DFT results

Crystal	Case	Theory	Remark	Result
YSF (0001) covered by SrSn2As2 (0001)	-	r2SCAN+rVV10	this method failed a lab check: work of separation	W_sep 0.39 J m⁻²
C2/c Bi2Se3O10(110) on Pnma CuSbS2(001)	-	r2SCAN+rVV10 with HSE06 band edges	-	ΔEv (film relative to the substrate) -2.87 eV
Si-site Te at the interface of TiSi2(010) (C54 structure) with silicon (001)	1.35×10¹⁴/cm²	r²SCAN	a nearly equal site gives another shift; an idealized interface; this method failed its lab check	electron Schottky barrier height 0.25 eV; φB,p 0.53 eV
crystalline WAlN2 on top of amorphous ZrO2, with 4.5 interfacial O atoms per nm²	-	r²SCAN	a learned potential made the glass	work function Φ of the detached electrode 5.910 eV
Hg0.1875Mg0.8125S/GaAs on GaAs(110)	-	HSE06 + spin-orbit coupling	-	ΔEv (first layer relative to the second layer) -1.916 eV; theoretical bandgap of the first layer 3.206 eV; theoretical bandgap of the second layer 1.304 eV
TaSi2 (10−11)–Sc (0001) interface	-	r2SCAN+rVV10	this method failed its lab check	W_sep 3.27 J m⁻²; work of adhesion (lesser of the work of separation and twice the metal surface energy) 3.00 J m⁻²; contact angle 0 degrees
I-42d CuInTe2(110) on I-42d CuGaTe2(110)	-	r2SCAN+rVV10 with dielectric-dependent hybrid r2SCAN band edges	this method missed its lab check	ΔEc (film relative to the substrate) -0.37 eV
amorphous SiO2/largely crystalline HfO2 with a mixed oxide layer of 75% Ce and 25% Nb	-	r2SCAN with HSE06's opening	a learned potential made the glass	theoretical band gap of the slab 2.620 eV
K2Te (111) covered by Mg3Sb2 (0001)	-	r2SCAN+rVV10	-	W_sep 0.61 J m⁻²; minimum interfacial distance 2.82 angstrom; interface dipole potential step ΔV 1.40 eV
monolayer ZrS2 on Ga(010)	-	r2SCAN+rVV10	-	unrelaxed work of separation W_sep 0.813 J m⁻²; interfacial separation d_int 2.34 angstrom; WF of the contact 4.842 eV; vacuum level (VL) shift due to the added sheet 0.403 eV
HgCdTe2 (001) [zincblende (100)] with a KErTe2 (10-14) overlayer	-	r2SCAN+rVV10 with HSE06 band edges	4f levels left out	ΔEv (film relative to the substrate) 0.07 eV; ΔEc (film relative to the substrate) 1.29 eV
ThRh3 (111)/Mg2Ge (111) interface	-	r2SCAN+rVV10 with HSE06 band edges	this method failed a lab check: a barrier's change between two metals on one substrate	ΦBn -0.01 eV; ΦBp 0.43 eV